Calculations on a Be-on-Ge substitution (Be_Ge) in α-quartz germanium dioxide (space group P3₁21) with r2SCAN meta-GGA yield a distance from the Be atom to its nearest neighbour, O (charge +3) of 1.56 Å, a displacement of the Be atom from the lattice site (charge +3) of 2.46 Å, a distance from the Be atom to its nearest neighbour, O (charge +2) of 1.45 Å, a displacement of the Be atom from the lattice site (charge +2) of 0.71 Å, a distance from the Be atom to its nearest neighbour, O (charge -1) of 1.58 Å and a displacement of the Be atom from the lattice site (charge -1) of 0.14 Å. With HSE06 hybrid DFT, we obtain for a Be-on-Zr substitution (Be_Zr) in tetragonal zirconia (space group P4₂/nmc) a distance from the Be atom to its nearest neighbour, O (charge +2) of 1.61 Å and a displacement of the Be atom from the lattice site (charge +2) of 0.70 Å. With HSE06 hybrid DFT, we obtain for a Be-on-Mg substitution (Be_Mg) in normal spinel magnesium aluminate a distance from the Be atom to its nearest neighbour, O (charge +2) of 1.66 Å, a displacement of the Be atom from the lattice site (charge +2) of 0.30 Å, a distance from the Be atom to its nearest neighbour, O (charge +1) of 1.63 Å and a displacement of the Be atom from the lattice site (charge +1) of 0.51 Å.